Computed values

With ωB97X-D3(BJ), we obtain for the gas-phase ligand exchange Ir(Me-amd)(CO)2 + BH3 → IrH(CO)2 + BH2N(C(CH3)(NCH3))(CH3) (Me-amd: N,N'-dimethylacetamidinate) a Ir-N distance (reacting bond in the first reactant) of 2.08 Å, a Ir-N Mayer bond order (reacting bond in the first reactant) of 1.02, a Hirshfeld charge on the Ir in the first reactant of 0.06 e, a B-H distance (reacting bond in the second reactant) of 1.20 Å, a B-H Mayer bond order (reacting bond in the second reactant) of 0.98 and a Hirshfeld charge on the B in the second reactant of 0.18 e.
With LAK ΔSCF on r2SCAN geometries, we obtain for a Zn atom (neighbours O at 1.88, 1.98 and 2.01 Å; H at 1.61 Å; nearest metal Zn at 3.15 Å; 1.61 Å from the defect) at an O vacancy holding one H (charge +1; as H on metal; the missing O was bonded to 1 Ga and 3 Zn; nearest metals Zn at 1.7 Å, Zn at 1.8 Å, Zn at 2.6 Å, Ga at 3.2 Å and Ga at 3.2 Å) in amorphous Ga-Zn mixed oxide with a molar Ga-to-Zn ratio of 1:1 (remark: not checked against measurements; a learned potential made the glass; includes a lasting rearrangement of the glass; without the cell's charged background, about 0.2 eV higher per unit of positive charge) a core-level Zn 2p binding-energy shift (relative to its element's mean in the defect-free film) of 0.08 eV.
With r2SCAN+rVV10, we obtain for a surface N atom (bonded to 3 Si, and to Hf of the adsorbate; 1.2 Å below the adsorbate-free surface's top heavy atom) beside the adsorbed product of the step N-H* + N-Hf(NEtMe)3* → (N)2Hf(NEtMe)2* + HNEtMe (earlier: Hf(NEtMe)4 binds at N-H and loses NEtMe as HNEtMe) on β-Si3N4(0001) surface with 6.0 NH2 and 6.0 NH groups per nm² (at a coverage of 0.67/nm²) (remark: the product may have lower forms) a shortest bond length N-Si of 1.75 Å, a longest bond length N-Si of 1.77 Å and a bond length N-Hf (to the adsorbate) of 2.49 Å.
Calculations on Mo((CH3)3CN)Cl2 adsorbed on a (110)-oriented molybdenum substrate with rev-vdW-DF2 (remark: this method missed its lab check; a bond is so stretched that an adsorbate may be little more than its pieces; some starts fell apart, so it may be short-lived) yield a formation energy (against Mo(s), CH4(g), NH3(g), HCl(g) and H2(g)) of -1.36 eV.
Calculations on the surface step Ta(CH3)3Cl2* + Al(CH3)2* → Ta(CH3)3Cl* + Al(CH3)2Cl* on the aluminum-terminated (110) face of Al3Ta with RPBE//rev-vdW-DF2 (remark: this method puts whole depositions too far uphill; an adsorbed state has a lower form, perhaps behind a barrier) yield a reaction energy (each species adsorbed separately) of -1.35 eV.
Calculations on heavily aluminum-doped SiGe (F-43m, 1.5×10²¹ dopant atoms/cm³ on 6.25% of the silicon sites) (ordered alloy phase, periodic dopants in the neutral charge state, undoped r2SCAN lattice vectors, spin-orbit effects omitted) with r²SCAN (remark: the same calculation in HSE06 missed its lab check) yield an optical effective mass of the holes of 0.353 m_e and a unscreened plasma energy of 2.39 eV.
Calculations on slip by 1/3[-12-10] on the (10-10) plane in hexagonal Ru (ruthenium metal) (#194) (2% biaxial compressive strain in the plane) with r²SCAN (remark: not checked against measurements) yield a unstable stacking fault energy (relaxed only along the normal) of 1059 mJ/m², a fraction of the slip at the energy's maximum (relaxed only along the normal) of 0.38 and a greatest restoring stress (relaxed only along the normal) of 17.26 GPa.
Calculations on interstitial H near the interface of amorphous Al2O3 on amorphous InGa3Zn2O8 (5.7 Å into the amorphous Al2O3 from interface 2, bonded to 1 O at charge +1, bonded to 2 Al at charge -1) with HISS (remark: one site in one model; its depth differs with its charge; the same calculation in HSE06 missed its lab check) yield an effective correlation energy U (charge 0) of -3.50 eV.
Calculations on a free-standing brookite TiO2(210) slab with 6 cation layers (indexed with a = 9.2 Å, b = 5.4 Å, c = 5.1 Å, no adsorbates) with one-shot HSE06 on r2SCAN+rVV10 orbitals and geometries (remark: this method missed its lab check; the k-mesh can miss a band edge) yield an ionisation energy (from the bulk band edge, mean of both faces) of 8.22 eV.
Calculations on a Zn atom (bonded to 4 O; 3.92 Å from the defect) at an O vacancy (charge +2; the missing O was bonded to 1 In and 2 Ga; nearest metals Ga at 2.1 Å, In at 2.2 Å, Ga at 2.4 Å, Zn at 3.0 Å and Ga at 3.0 Å) in a-InGaZnO4 cooled at a rate of 270 × 10¹² K/s with r²SCAN (remark: not checked against measurements; a learned potential made the glass; includes a lasting rearrangement of the glass; without the cell's charged background, about 0.2 eV higher per unit of positive charge; with the core hole its sign may differ) yield an initial-state Zn 1s binding-energy shift (relative to its element's mean in the defect-free film) of 0.12 eV and an initial-state Zn 1s binding-energy shift (relative to the same atom without the defect) of 0.01 eV.
Calculations on the gas-phase dissociation ZrEt → Zr + C2H5 with CCSD(T)//ωB97X-D3(BJ) (remark: not checked against measurements; a ground state's spin is unsure; an atom's spin-orbit lowering may be too small) yield a bond dissociation energy at 0 K of 2.39 eV.
With harmonic transition-state theory on optB88-vdW//rev-vdW-DF2, we obtain for Si2H6* → SiH3SiH2* + H* on Rh(111) precovered with 6.0 Cl/nm² (lateral cell area: 1.01 nm²) (remark: the same calculation in rev-vdW-DF2 missed its lab check on clean surfaces' barriers; it may split as it lands; the saddle has no imaginary mode on a rigid slab; the saddle is mainly another motion than the bond's breaking) a log10 of the forward rate constant in s⁻¹ (200 °C) of 11.6, a log10 of the forward rate constant in s⁻¹ (300 °C) of 11.6 and a log10 of the forward rate constant in s⁻¹ (400 °C) of 11.6.
Calculations on the reaction acac* → CH3C(CH)O* + CH3CO* on Al/Co-terminated CoAl(110) (acac: acetylacetonate) with optB88-vdW//rev-vdW-DF2 (remark: the same calculation in rev-vdW-DF2 missed its lab check) yield an activation barrier from the adsorbed reactant of 0.61 eV.
With r2SCAN-D4//ωB97X-D3(BJ), we obtain for gaseous Ir(NMe2)2⁺ (triplet, cation of: bis(dimethylamido)iridium) (remark: the singlet is spin-contaminated, so the true gap is probably about twice this; a ground state's spin is unsure) an electronic energy of the singlet relative to the triplet of 0.09 eV.
Calculations on the aqueous cleavage of the Si-Si bond of SiH3-SiH3 (a cluster model of silicon) by HF with acetic acid (microsolvated by 3 additional H2O, c(preassociated etchant) = 1 mol/L, direct path without an adduct) with DLPNO-CCSD(T)/CBS//B3LYP-D4 plus ωB97M-V/SMD solvation (remark: this method missed its lab check; the change with temperature is unreliable) yield a log10 of the Eyring rate per bond in s⁻¹ (80 °C, 1 mol/L of preassociated etchant) of -5.1.
With r2SCAN+rVV10, we obtain for acetylacetone (enol) adsorbed on W(110), with half a layer of O in threefold hollows (2×1) (undissociated, 0.88 molecules/nm²) a net Bader charge on the adsorbate of -0.94 e and a work function change on adsorption of -0.92 eV.